Simulation summary

Q: What does PET-MAD-S 1.6 (machine-learned potential) give for Fr₂Na₃LiP₂ [Pm, no. 6]?
A: The Voigt–Reuss–Hill shear modulus is 6.75 GPa, the Young's modulus (Voigt–Reuss–Hill average) is 18.05 GPa, the maximum zone-centre phonon frequency ω_max of the modelled cell is 310.1 1/cm, the ΔE_mix vs. Pmmn FrNa₂P and Pmmn FrLi₂P is 27.81 meV/atom, the ν_VRH is 0.336 and the longitudinal acoustic velocity (polycrystalline average) is 2.629 km s⁻¹.

Q: What does PET-OMAD-S (machine-learned potential) give for Cu₃SbTe₄ [I-42m, no. 121]?
A: The Voigt–Reuss–Hill shear modulus is 17.11 GPa, the Young's modulus (Voigt–Reuss–Hill average) is 46.50 GPa, the C11 is 71.31 GPa, the C12 is 47.57 GPa, the C13 is 46.94 GPa and the C33 is 68.67 GPa.

Q: What does PET-MAD-S 1.6 (machine-learned potential) give for HfWSi₂C₄ [P3m1, no. 156] (remark: doubtful: the cell is unstable against strain in DFT)?
A: The Voigt–Reuss–Hill shear modulus is 86.34 GPa, the Young's modulus (Voigt–Reuss–Hill average) is 226.2 GPa, the C11 is 349.9 GPa, the C12 is 105.6 GPa, the C13 is 119.4 GPa and the C33 is 403.8 GPa.

Q: What does GGA-PBEsol give for AuGa₅Te₈ [P-42m, no. 111]?
A: The Voigt–Reuss–Hill shear modulus is 18.15 GPa, the Young's modulus (Voigt–Reuss–Hill average) is 46.40 GPa, the C11 is 52.89 GPa and the C12 is 31.15 GPa.

Task: estimate the MACE-MPA-0+D3(BJ) (machine-learned potential) result for Ca4Bi2AsPO12 [Cm].
Answer: Voigt–Reuss–Hill shear modulus 33.82 GPa, Young's modulus (Voigt–Reuss–Hill average) 87.75 GPa, maximum zone-centre phonon frequency ω_max of the modelled cell 985.2 1/cm, ΔE_mix vs. Cmc21 Ca₂BiAsO₆ and Cmc21 Ca₂BiPO₆ 1.364 meV/atom, ν_VRH 0.297 and longitudinal acoustic velocity (polycrystalline average) 4.828 km s⁻¹

Task: estimate the PET-OMat-S (machine-learned potential) result for CoRhAs₂ [P2₁/m, no. 11].
Answer: Voigt–Reuss–Hill shear modulus 66.00 GPa, Young's modulus (Voigt–Reuss–Hill average) 173.3 GPa, ν_VRH 0.313, longitudinal acoustic velocity (polycrystalline average) 5.252 km s⁻¹, speed of sound (shear waves, polycrystal) 2.741 km s⁻¹ and elastic Debye temperature θ_D 372.4 K

Task: estimate the PET-OMat-S+D3(BJ) (machine-learned potential) result for Ba₂CaAl₂P₄ [C2/m, no. 12].
Answer: Voigt–Reuss–Hill shear modulus 31.44 GPa, Young's modulus (Voigt–Reuss–Hill average) 78.15 GPa, ν_VRH 0.243, longitudinal acoustic velocity (polycrystalline average) 4.971 km s⁻¹, speed of sound (shear waves, polycrystal) 2.897 km s⁻¹ and elastic Debye temperature θ_D 330.5 K

Q: What does SevenNet-0 (machine-learned potential) give for Ba₂NiO₄ [I4/mmm, no. 139]?
A: The Voigt–Reuss–Hill shear modulus is 29.74 GPa, the Young's modulus (Voigt–Reuss–Hill average) is 76.93 GPa, the C11 is 109.4 GPa, the C12 is 47.88 GPa, the C13 is 37.94 GPa and the C33 is 95.05 GPa.

Task: estimate the SevenNet-0 (machine-learned potential) result for Cs₃K₃TeS₂Se₃ [R3, no. 146].
Answer: Voigt–Reuss–Hill shear modulus 6.02 GPa, Young's modulus (Voigt–Reuss–Hill average) 15.63 GPa, maximum zone-centre phonon frequency ω_max of the modelled cell 393.1 1/cm, ΔE_mix vs. P3m1 CsKTeSe and P3m1 CsKSSe 0.546 meV/atom, ν_VRH 0.297 and longitudinal acoustic velocity (polycrystalline average) 2.543 km s⁻¹

Task: estimate the Hartree-Fock result for Y₃MoO₆ [R-3, no. 148].
Answer: Voigt–Reuss–Hill shear modulus 75.25 GPa, Young's modulus (Voigt–Reuss–Hill average) 195.6 GPa, C11 281.2 GPa, C12 99.55 GPa and C13 122.5 GPa

Task: estimate the PET-OMAD-S (machine-learned potential) result for CaZr₄Zn₅ [P4/mmm, no. 123].
Answer: Voigt–Reuss–Hill shear modulus 32.83 GPa, Young's modulus (Voigt–Reuss–Hill average) 87.61 GPa, C11 104.5 GPa, C12 79.40 GPa, C13 78.08 GPa and C33 113.3 GPa

Task: estimate the MACE-MPA-0+D3(BJ) (machine-learned potential) result for Mg₄Zn₃O₇ [Imm2, no. 44].
Answer: Voigt–Reuss–Hill shear modulus 93.95 GPa, Young's modulus (Voigt–Reuss–Hill average) 238.1 GPa and ν_VRH 0.267

Task: estimate the PET-OMAD-S (machine-learned potential) result for Ti2CAs [R-3m] (remark: doubtful: it relaxed to a cell whose proportions differ from the given one's by over 8%).
Answer: Voigt–Reuss–Hill shear modulus 46.43 GPa, Young's modulus (Voigt–Reuss–Hill average) 127.0 GPa, C11 223.5 GPa, C12 126.3 GPa, C13 129.4 GPa and C33 217.4 GPa

Q: What does GGA-PBEsol give for lithium peroxide [P-6m2, no. 187]?
A: The Voigt–Reuss–Hill shear modulus is 35.11 GPa, the Young's modulus (Voigt–Reuss–Hill average) is 91.40 GPa, the C11 is 167.2 GPa, the C12 is 65.50 GPa, the C13 is -5.73 GPa and the C33 is 248.5 GPa.

Task: estimate the MACE-MPA-0+D3(BJ) (machine-learned potential) result for Zr2Sn3S7Se3 [Cm].
Answer: Voigt–Reuss–Hill shear modulus 22.80 GPa, Young's modulus (Voigt–Reuss–Hill average) 56.96 GPa and ν_VRH 0.249

Q: What does DFT-LDA give for Cs2AlH3F2 [Amm2]?
A: The Voigt–Reuss–Hill shear modulus is 18.54 GPa, the Young's modulus (Voigt–Reuss–Hill average) is 45.78 GPa, the ν_VRH is 0.235, the longitudinal acoustic velocity (polycrystalline average) is 3.751 km s⁻¹, the speed of sound (shear waves, polycrystal) is 2.209 km s⁻¹ and the elastic Debye temperature θ_D is 276.9 K.